tetragonal AlLiS4 (No. 122) / the learned potential PET-MAD, at its own relaxed structure and not DFT's / V_0 (MLIP-relaxed structure): 20.68 A^3/atom / E_f (MLIP energies, MLIP-relaxed geometries): -0.780 eV atom⁻¹ / formation energy with respect to competing phases, with relaxations and energies from the same ML interatomic potential: 201 meV per atom
cubic AlPtSi (No. 216) / the learned potential PET-MAD, at its own relaxed structure and not DFT's / V_0 (MLIP-relaxed structure): 16.39 A^3/atom / E_f (MLIP energies, MLIP-relaxed geometries): -0.803 eV atom⁻¹ / formation energy with respect to competing phases, with relaxations and energies from the same ML interatomic potential: -45 meV per atom